As1 F1 O1 (Cc), +1% equibiaxial strain in (100) by r²SCAN+D3(BJ) → hole conductivity effective mass (directional harmonic mean) 1.777 m_e, strain energy 0.478 meV per atom, mean in-plane stress (negative in compression) 0.461 GPa
C20H10N2 (P-1), at 6 GPa by SCC-DFTB+LJ (tight binding) (remark: doubtful) → hole conductivity effective mass (directional harmonic mean) 4.017 m_e
C<sub>4</sub>H<sub>5</sub>N<sub>3</sub>S (P-1) by r²SCAN+D3(BJ) (remark: doubtful) → hole conductivity effective mass (directional harmonic mean) 4.219 m_e
γ-Ge3N4 (Fd-3m) by GGA-PBEsol (remark: doubtful) → hole conductivity effective mass (directional harmonic mean) 0.931 m_e
TiSeO (P31) by GLLB-SC (remark: doubtful) → hole conductivity effective mass (directional harmonic mean) 1.645 m_e
Cl1 H1 Mg1 (P6<sub>3</sub>/mmc) by LDA → hole conductivity effective mass (directional harmonic mean) 0.747 m_e
Al3 As2 In3 P4 (P3m1), +3% equibiaxial strain in (0001) by PBEsol+D3 → hole conductivity effective mass (directional harmonic mean) 0.194 m_e
As1 In1 S3 Se1 (P1), at the lattice parameters of InPS<sub>3</sub>Se by mTASK → hole conductivity effective mass (directional harmonic mean) 0.947 m_e
SeO2Cl2 (Fdd2) by r²SCAN+D3(BJ) (remark: doubtful) → hole conductivity effective mass (directional harmonic mean) 3.309 m_e
As2 Li2 Th1 (P-3m1) by LDA+SOC → hole conductivity effective mass (directional harmonic mean) 0.411 m_e
Au1 Ge1 In1 S2 Se2 (C2), ε_[100] = -0.8%, uniaxial by GLLB-SC → hole conductivity effective mass (directional harmonic mean) 0.338 m_e
S2 Se4 Sn1 Zr2 (P3m1) by rVV10 (remark: doubtful: the gap is so narrow that the bands may be inverted) → hole conductivity effective mass (directional harmonic mean) 0.288 m_e
Cs1 Ir1 O4 Rb2 (I-4m2) by r²SCAN (remark: doubtful) → hole conductivity effective mass (directional harmonic mean) 5.415 m_e
H2 K1 O6 Rb1 S2 (P1), ε_[001] = +3%, uniaxial by GGA-PBEsol (remark: doubtful) → hole conductivity effective mass (directional harmonic mean) 4.390 m_e
calcium ferrite-type CaAl<sub>2</sub>O<sub>4</sub>, 16 GPa by GGA-PBEsol → hole conductivity effective mass (directional harmonic mean) 1.282 m_e
Ag1 Ba2 O6 Sb1 (I4/m), ε_[001] = +1.2%, uniaxial by GGA-PBEsol (remark: doubtful: two programs disagree under PBEsol) → hole conductivity effective mass (directional harmonic mean) 3.449 m_e
La2 Nb1 O8 Ta1 (C2), -0.8% equibiaxial strain in (100) by SCAN (remark: doubtful) → hole conductivity effective mass (directional harmonic mean) 2.044 m_e
C<sub>10</sub>H<sub>4</sub>N<sub>2</sub>S<sub>2</sub> (P-1), -0.5% equibiaxial strain in (010) by r²SCAN+D3(BJ) → hole conductivity effective mass (directional harmonic mean) 1.796 m_e, strain energy 0.048 meV per atom, mean in-plane stress (negative in compression) -0.096 GPa
delta-VPO<sub>5</sub>, ε_[001] = +2%, uniaxial by r²SCAN → hole conductivity effective mass (directional harmonic mean) 4.934 m_e, strain energy 2.877 meV per atom, uniaxial stress σ (positive in tension) 3.676 GPa
C<sub>6</sub>H<sub>2</sub>B<sub>2</sub>Cl<sub>2</sub>O<sub>4</sub> (P-1), 4 GPa by HSE06+D3(BJ) (remark: doubtful) → hole conductivity effective mass (directional harmonic mean) 1.233 m_e
AlGaTa2O8 (Cm) by r²SCAN (remark: doubtful: two programs disagree under PBEsol) → hole conductivity effective mass (directional harmonic mean) 2.902 m_e
tetragonal KNbO<sub>3</sub> by GLLB-SC (remark: doubtful) → hole conductivity effective mass (directional harmonic mean) 1.774 m_e
TiSi4C5 (R3m) by GFN1-xTB (tight binding) → hole conductivity effective mass (directional harmonic mean) 1.300 m_e
Al1 Cl6 Cs2 Tl1 (Fm-3m) by TASK → hole conductivity effective mass (directional harmonic mean) 1.505 m_e
In2 O6 Pb1 Zr1 (R3) by BLYP → hole conductivity effective mass (directional harmonic mean) 2.479 m_e
Al5 Sb3 Te3 (Pmm2) by GGA-PBEsol → hole conductivity effective mass (directional harmonic mean) 0.579 m_e
C22H15Br2O6P (P1) by PBEsol+D3(BJ) (remark: doubtful) → hole conductivity effective mass (directional harmonic mean) 4.103 m_e
C6H22Br4N2Sn (P-1), at 3 GPa by r²SCAN+D3(BJ) → hole conductivity effective mass (directional harmonic mean) 2.286 m_e
Pb4 S3 Se3 Sn2 (Cm) by r²SCAN → hole conductivity effective mass (directional harmonic mean) 0.161 m_e
Nb1 O6 Sc1 Sr2 (Fm-3m) by r²SCAN (remark: doubtful) → hole conductivity effective mass (directional harmonic mean) 1.303 m_e
La3 Mg2 O8 Y1 (Amm2) by GGA-PBEsol → hole conductivity effective mass (directional harmonic mean) 1.857 m_e
F6 Ge1 Te1 (R-3), 10 GPa by mTASK → hole conductivity effective mass (directional harmonic mean) 0.531 m_e